crystal	space group	system	experiment	theory	remark	result
MnZnTe2	Pnnm	(001) surface, 8.3 Å film	-	DFT-LDA	-	net magnetization 1.1 μB per atom
TiNbSi4	F222	(110) face, 4.2 Å thick	-	r2SCAN+rVV10	doubtful: it includes the strain energy of another functional's geometry	E_surf 2.2 J/m2
AuCuSn2	P-3m1	(11-20) face, 6.3 Å thick	-	DFT (PBEsol)	-	E_surf 0.9 J/m2
SiGe	R-3m	neutral germanium monovacancy (VGe), calculated in a cell of 64 atoms	-	r2SCAN meta-GGA	-	calculated HOMO-LUMO gap 0.000 eV
cadmium monosulfide (CdS)	Imm2	substitutional arsenic impurity at the sulfur site (AsS), +0.75% equibiaxial strain parallel to (110), As doping level 25%	undoped CdS (phase not stated): band gap 2.4 eV (bulk crystal)	DFT-LDA	-	calculated widest band gap in the vicinity of the Fermi level 0.582 eV; calculated HOMO-LUMO gap 0.000 eV
AlCu	R-3m	(11-20) face, 4.2 Å thick	-	DFT-LDA	-	DOS within ~0.2 eV of E_F 0.591 states/eV per atom
aluminium (Al)	-	(001) face, 10.1 Å thick	Al (fcc, Fm-3m): mean surface energy 1.085 J/m² (polycrystal)	SCAN	-	E_surf 1.1 J/m2
silicon diphosphide (SiP2)	Pbam	2D form, 1 monolayer	-	r2SCAN+D3(BJ)	-	E_vac − E_CBM 4.1 eV
Pb4SnS3Te2	I4mm	(010) face, 12.5 Å thick	-	optB88-vdW	-	E_vac − E_CBM 3.5 eV
TiCoNi2Al2	P3m1	(11-20) face, 6.2 Å thick	-	vdW-DF2	-	E_vac − E_F 4.3 eV
skippenite (Bi2Se2Te)	R-3m	sheet, 2 layers	-	rev-vdW-DF2	-	cleaving energy 0.4 J/m2
WMoC	P21212	-	-	DFT (PBE)	doubtful: the average over energy may be far from the value at the Fermi level itself, and can even change the other way	DOS within ~0.4 eV of E_F 0.527 states/eV per atom
wurtzite cadmium(II) selenide	P63mc	(10-10) face, 14.9 Å thick	bulk CdSe (hexagonal, P63mc): band gap 1.74 eV	HSE06@PBE	-	calculated VBM–CBM gap 1.8 eV
chalcopyrite copper indium disulfide	-	(110) face, 3.9 Å thick	-	DFT (PBE)	-	E_surf 0.3 J/m2
SrB4S7	Pmn21	substitutional arsenic impurity at the sulfur site (AsS) (site 4 of 4), 7.14% As doping	-	DFT (PBE)	-	net μ_spin per cell 1 μB; max. atomic spin moment m_s 0.288 μB
AgCrS2	R3m	-	-	DFT (PBEsol)	-	net magnetization 0.8 μB per atom
AuGaAl	I-4m2	ε_biaxial = +4.5%, strain plane (001)	-	PBE+SOC	-	DOS within ~0.4 eV of E_F 0.301 states/eV per atom
SnGeSi10	P1	neutral H interstitial, 24-atom cell	-	DFT (PBE)	-	calculated HOMO-LUMO gap 0.000 eV
Co2NiSi6	P-3m1	(10-10) face, 6.5 Å thick	-	DFT (PBE)	-	E_vac − E_F 4.7 eV
HfSeTe	P3m1	-	-	r2SCAN+rVV10	-	DOS within ~0.2 eV of E_F 0.145 states/eV per atom
A-type scandium sesquioxide	-	(0001) face, 5.5 Å thick	-	DFT-LDA	doubtful: it includes the strain energy of another functional's geometry	E_surf 0.9 J/m2
BaCaTi2O6	Amm2	substitutional fluorine impurity at the oxygen site (FO) (3-fold site), 1 in every 18 substituted	-	DFT (PBEsol)	-	cell length a 7.836 Å; unit-cell parameter b 5.537 Å; cell length c 5.539 Å; average of the 2 shortest interatomic distances from the doping site 1.997 Å; relative change in volume per atom -0.752 %
LiO	P-62m	neutral Li vacancy (site 1 of 2), 36-atom cell, Li-rich	-	PET-OMat-S+D3(BJ) (machine-learned potential)	-	E_f 3.7 eV
silicon(IV) oxide (SiO2)	I-4	(110) face, 18.8 Å thick	-	DFT (PBE)	-	mean nearest-neighbor separation 1.622 Å; film thickness (nucleus to nucleus) 18.18 Å; minimum interatomic distance 1.533 Å